DFT results

- GaBP2 in R3m: PBE+D3 aggregate shear-wave velocity VS 4.674 km/s, θD from the mean sound velocity 610.7 K
- InAl3 in Cmmm: WC aggregate shear-wave velocity VS 1.891 km/s, θD from the mean sound velocity 239.2 K
- Ti2VCN2 in C2/m, C2/m order: GFN1-xTB (tight binding) aggregate shear-wave velocity VS 4.366 km/s, θD from the mean sound velocity 705.3 K
- Sn2GeSiO8 in P2/m: GGA-PBEsol aggregate shear-wave velocity VS 4.305 km/s, θD from the mean sound velocity 654.9 K
- zinc-blende indium(III) nitride: PET-OMat-S (machine-learned potential) aggregate shear-wave velocity VS 2.886 km/s, θD from the mean sound velocity 380.1 K; vs expt.: InN (P63mc): Debye temperature = 660 K (calorimetric, fit over narrow temperature range, heat capacity Debye fit)
- 2H-silicon carbide, from an initial WZ structure: PBE+D3 aggregate shear-wave velocity VS 7.658 km/s, θD from the mean sound velocity 1149 K; vs expt.: SiC (3C, F-43m): Debye temperature = 1200 K; SiC (phase not stated): transverse speed of sound = 7485 m/s (ceramic)
- TaMoW2 in Pmmm: GGA-PBEsol aggregate shear-wave velocity VS 2.788 km/s, θD from the mean sound velocity 368.1 K
- hexagonal yttria in P-3m1: r²SCAN+D3(BJ) aggregate shear-wave velocity VS 3.130 km/s, θD from the mean sound velocity 440.5 K; vs expt.: Y2O3 (cubic, Ia-3): transverse speed of sound = 3.609 km/s (polycrystal, 298 K, resonance), Debye temperature = 465 K (single crystal)